## BiF2NOPo (space group Pmm2)
r²SCAN results
ΔH_f: -1.15 eV atom⁻¹

## CoPtGa2O6 (space group Pnnm)
r2SCAN+U results
ΔH_f: -1.56 eV atom⁻¹

## AuCuSe5Ta2 (space group P2_1/m)
r2SCAN+rVV10 results
ΔH_f: -0.64 eV atom⁻¹

## CaOZr (space group P3m1)
r²SCAN results
ΔH_f: -2.12 eV atom⁻¹

## Ir5SiTa2 (space group P-4m2)
r²SCAN results
ΔH_f: -0.70 eV atom⁻¹

## ClCuTe (space group Ibca)
optB86b-vdW results
ΔH_f: -0.37 eV atom⁻¹

## Na3Os5Pb2 (space group P-1), no spin
r²SCAN results
ΔH_f: -0.05 eV atom⁻¹

## CoMo2NiPt3 (space group Cm)
r²SCAN results
ΔH_f: -0.17 eV atom⁻¹

## Zr3Tl2B4 (space group P-3m1)
r²SCAN results
ΔH_f: -0.67 eV atom⁻¹

## La2O12Re4Sr (space group R3)
HSE06 results
ΔH_f: -2.19 eV atom⁻¹

## PdS6TaY2 (space group P2_1/c)
r2SCAN+rVV10 results
ΔH_f: -1.59 eV atom⁻¹

## Zn3O2S (space group P21)
r2SCAN+rVV10 results
ΔH_f: -1.38 eV atom⁻¹

## O6Rh2SnZn (space group C2/m)
r2SCAN+rVV10 results
ΔH_f: -1.36 eV atom⁻¹

## Li2O3Ta (space group P-1)
r²SCAN results
ΔH_f: -2.60 eV atom⁻¹

## AlNb3O6 (space group P-1)
r²SCAN results
ΔH_f: -2.67 eV atom⁻¹

## FMoO4Sc (space group C2/c)
HSE06 results
ΔH_f: -2.84 eV atom⁻¹

## Au5PPt4 (space group C2/m)
r²SCAN results
ΔH_f: -0.14 eV atom⁻¹

## orthorhombic LaTiO3 (space group Pnma)
HSE06 results
ΔH_f: -3.40 eV atom⁻¹

## InS5TbZr (space group C2/m)
r2SCAN+rVV10 results
ΔH_f: -1.62 eV atom⁻¹

## Li4SnTe4 (space group Cmcm)
HSEsol results
ΔH_f: -0.80 eV atom⁻¹

## As7V3 (space group P-3m1)
r2SCAN+rVV10 results
ΔH_f: -0.20 eV atom⁻¹

## AsSc3Se6 (space group C2)
r2SCAN+rVV10 results
ΔH_f: -1.51 eV atom⁻¹

## BeLi4Se3 (space group I4_1/a)
HSEsol results
ΔH_f: -1.17 eV atom⁻¹

## O6Tl2U (space group Pbcn)
r2SCAN+rVV10 results
ΔH_f: -1.86 eV atom⁻¹